r²SCAN+SOC gives the (100) facet of As5HfLa4 (I4) (9.4 Å thick layer) (remark: doubtful: it includes the strain energy of another functional's geometry) a surface energy of 0.93 J/m2.

r²SCAN+rVV10 predicts that a sheet of WReS4 (Pmmn) (2 layers) has a work function of 4.43 eV.

r²SCAN+SOC gives a neutral Pt-on-B antisite in CaPt2B2C (I4/mmm) (30-atom cell) a density of states within about 0.4 eV of the Fermi level of 0.239 states/eV per atom.

PBEsol gives AgPdZn2 (Fm-3m) a volume of 14.4 Å³/atom.

HSE06 predicts that substitutional calcium on the strontium site (CaSr) (4-fold site) in Mg2Sr3 (P4/mbm) (sublattice concentration 1/18) has a density of states within about 0.4 eV of the Fermi level of 0.832 states/eV per atom.

LDA gives the (10-10) surface of AuBi2Sb (R-3m) (7.4 Å film) a calculated band gap of 0.00 eV.

PBEsol predicts that substitutional titanium on the molybdenum site (TiMo) (8-fold site) in Co7Mo2Nb3W (R3m) (sublattice concentration 1/8) has a substitution energy of -0.51 eV.

r2SCAN predicts that the (11-20) facet of Fe2LaSi (R-3m) (8.1 Å thick layer) has a surface energy of 1.50 J/m2.

PBEsol+D3 predicts that the neutral sodium vacancy (VNa) in Au3Bi2Na2Rb (R-3m) (32-atom supercell, referenced to the pure elements) (remark: doubtful) has a defect formation energy of 1.44 eV.

PBEsol gives the (10-10) facet of Au2MoPd2 (P-3m1) (9.7 Å thick layer) a density of states within about 0.2 eV of the Fermi level of 0.765 states/eV per atom.

BEEF-vdW gives neutral interstitial indium (In_i) in In3La9O2 (P-3m1) (28-atom supercell, referenced to the pure elements) (remark: doubtful: it includes the strain energy of another functional's geometry) a defect formation energy of 2.13 eV.

PBEsol gives a (100) film of LaPdSb2 (about 9 Å thick, with Bi for the outermost Sb) a work function of 3.72 eV.